First-principles data

Task: estimate the r2SCAN+rVV10, from the Fermi surface result for LaCBr (space group C2/m, no. 12).
Answer: average plasma frequency 3.13 eV

Q: What does a fit to the RPA's screening (on r2SCAN's bands) give for Na2CdSiS4 (space group I-4, no. 82)?
A: The range-separation parameter is 1.18 Å⁻¹.

Q: What does r²SCAN give for a (102) slab of calcium palladium silicide CaPd2Si2 (space group I4/mmm, no. 139)?
A: The γ_surf is 1.18 J/m2.

Task: estimate the HSE result for chalcopyrite ZnSnSb2.
Answer: computed lowest direct bandgap 0.58 eV
Measurements on it find a band gap of 0.4 eV (chalcopyrite).